Simulation summary

## layer of Ga3InPAs3 on −0.5%-strained GaAs, starting with the cation plane
VASP (LAK) results
remark: positive if it keeps its carrier in the second material
CBO: -0.149 eV

## BaAg4S3 [#63]
r2SCAN+rVV10 results
calculated band gap: 1.24 eV